Calculated properties

crystal	symmetry	case	theory	remark	low-frequency dielectric constant	expt.
tetragonal CaGa₂SiN₄	I4̄2m, tetragonal	at 3 GPa	r²SCAN	-	11.1	-
cubic BNbO₄	F4̄3m, cubic	-	PBEsol	-	5.4	-
tetragonal LuCuOS	P4/nmm, tetragonal	at 5 GPa	r²SCAN	-	17.9	-
monoclinic Li₂CdThTe₄ (lithium cadmium thorium telluride)	P2/m, monoclinic	-	r²SCAN	-	42.8	-
MgC2	C2/m	-	r²SCAN	-	12.8	-
antiferroelectric potassium cyanide	-	+2.25% shear strain between [001] and [100]	PBEsol	-	4.9	unstrained KCN (Fm-3m): static permittivity 6.15 (298 K, at 2 MHz)
rhombohedral calcium metaplumbate	R3̄, rhombohedral	on the lattice of CaSnO3	r²SCAN	-	10.6	-
Zn2SnTe4	I-4	-	r²SCAN	doubtful	12.4	-